Calculated properties

r2SCAN run on Na3Eu(CO3)3 (Ama2) finished: gap slope with pressure = 16.7 meV/GPa, calculated gap slope with log volume = -0.99 eV, log moment slope with log volume = 0.23, hydrostatic bulk modulus = 59.5 GPa
r2SCAN run on HP-cesium pentaborate finished: gap slope with pressure = 210 meV/GPa, calculated gap slope with log volume = -7.14 eV, calculated least direct gap slope with log volume = -7.20 eV, hydrostatic bulk modulus = 34.0 GPa
r2SCAN+rVV10 run on C12H12N2O4 (P-1) finished: gap slope with pressure = -150 meV/GPa, calculated gap slope with log volume = 2.18 eV, calculated least direct gap slope with log volume = 2.35 eV, hydrostatic bulk modulus = 14.5 GPa
r2SCAN+rVV10 run on Mg3Ga2Se6 (R3) finished: gap slope with pressure = 50.0 meV/GPa, calculated gap slope with log volume = -1.85 eV, calculated least direct gap slope with log volume = -1.85 eV, hydrostatic bulk modulus = 37.0 GPa
r2SCAN run on Na4Ga3Si3O12Cl (P-43n) finished: gap slope with pressure = 47.9 meV/GPa, calculated gap slope with log volume = -2.88 eV, calculated least direct gap slope with log volume = -2.88 eV, hydrostatic bulk modulus = 60.2 GPa
r2SCAN+rVV10 run on Cs5SiAs3 (Pnma) finished: gap slope with pressure = 23.3 meV/GPa, calculated gap slope with log volume = -0.41 eV, hydrostatic bulk modulus = 17.5 GPa
r2SCAN run on BaSrBiSbO6 (P-1) finished: gap slope with pressure = 16.6 meV/GPa, calculated gap slope with log volume = -2.20 eV, hydrostatic bulk modulus = 133 GPa
r2SCAN+U run on Ba3TiMo2O9 (C2) finished: gap slope with pressure = -10.3 meV/GPa, calculated gap slope with log volume = 1.75 eV, calculated least direct gap slope with log volume = 1.45 eV, log moment slope with log volume = 0.45, hydrostatic bulk modulus = 169 GPa
r2SCAN+rVV10 run on C13H18Cl2FeN4O (P1) finished: gap slope with pressure = 3.0 meV/GPa, calculated gap slope with log volume = -0.04 eV, calculated least direct gap slope with log volume = -0.03 eV, log moment slope with log volume = -0.01, hydrostatic bulk modulus = 14.6 GPa
r2SCAN run on ThFe4P12 (Im-3) finished: gap slope with pressure = -8.4 meV/GPa, calculated gap slope with log volume = 1.44 eV, calculated least direct gap slope with log volume = 1.44 eV, hydrostatic bulk modulus = 171 GPa
r2SCAN+rVV10 run on C10H8CdN6S2 (Cmce) finished: gap slope with pressure = -186 meV/GPa, calculated gap slope with log volume = 2.64 eV, calculated least direct gap slope with log volume = 2.74 eV, hydrostatic bulk modulus = 14.2 GPa
r2SCAN run on CaMgB6O8(OH)6·3H2O (P2/c) finished: gap slope with pressure = 106 meV/GPa, calculated gap slope with log volume = -4.91 eV, calculated least direct gap slope with log volume = -5.02 eV, hydrostatic bulk modulus = 46.3 GPa
r2SCAN+rVV10 run on C26H22Cu3N8O10 (P-1) finished: gap slope with pressure = -23.3 meV/GPa, calculated gap slope with log volume = 0.50 eV, calculated least direct gap slope with log volume = 0.48 eV, hydrostatic bulk modulus = 21.7 GPa
r2SCAN+rVV10 run on CaCd2Sb2 (P-3m1) finished: gap slope with pressure = 49.0 meV/GPa, calculated gap slope with log volume = -2.28 eV, calculated least direct gap slope with log volume = -2.54 eV, hydrostatic bulk modulus = 46.5 GPa
r2SCAN run on BaGaNbO5 (C2/c) finished: gap slope with pressure = 21.1 meV/GPa, calculated gap slope with log volume = -2.42 eV, calculated least direct gap slope with log volume = -2.07 eV, hydrostatic bulk modulus = 115 GPa
r2SCAN run on Ba4SrF10 (I4/m) finished: gap slope with pressure = 65.9 meV/GPa, calculated gap slope with log volume = -4.17 eV, calculated least direct gap slope with log volume = -4.43 eV, hydrostatic bulk modulus = 63.3 GPa
r2SCAN run on K4BaSi3O9 (Ama2) finished: gap slope with pressure = 98.3 meV/GPa, calculated gap slope with log volume = -5.88 eV, calculated least direct gap slope with log volume = -6.03 eV, hydrostatic bulk modulus = 59.8 GPa
r2SCAN+rVV10 run on Ba2SnSe3F2 (Pnma) finished: gap slope with pressure = 16.4 meV/GPa, calculated gap slope with log volume = -0.71 eV, calculated least direct gap slope with log volume = -0.71 eV, hydrostatic bulk modulus = 43.2 GPa
r2SCAN+rVV10 run on Ba4P2S (Fd-3m) finished: gap slope with pressure = -4.3 meV/GPa, calculated gap slope with log volume = 0.13 eV, calculated least direct gap slope with log volume = 0.13 eV, hydrostatic bulk modulus = 30.4 GPa
r2SCAN run on ZnH2Se2O8 (P2_1/c) finished: gap slope with pressure = 53.5 meV/GPa, calculated gap slope with log volume = -1.71 eV, calculated least direct gap slope with log volume = -1.71 eV, hydrostatic bulk modulus = 31.8 GPa
r2SCAN run on AuOF (R-3) finished: gap slope with pressure = 64.9 meV/GPa, calculated gap slope with log volume = -2.31 eV, calculated least direct gap slope with log volume = -1.84 eV, hydrostatic bulk modulus = 35.6 GPa
r2SCAN+rVV10 run on HgGeS (P3m1) finished: gap slope with pressure = -367 meV/GPa, calculated gap slope with log volume = 8.43 eV, calculated least direct gap slope with log volume = 2.15 eV, hydrostatic bulk modulus = 23.0 GPa
r2SCAN run on BiCdS2Cl (Pnma) finished: gap slope with pressure = 38.4 meV/GPa, calculated gap slope with log volume = -1.58 eV, calculated least direct gap slope with log volume = -1.58 eV, hydrostatic bulk modulus = 41.2 GPa
r2SCAN+U run on Sr2V3O9 (Cc) finished: gap slope with pressure = -25.8 meV/GPa, calculated gap slope with log volume = 2.24 eV, calculated least direct gap slope with log volume = 2.31 eV, log moment slope with log volume = 0.23, hydrostatic bulk modulus = 87.0 GPa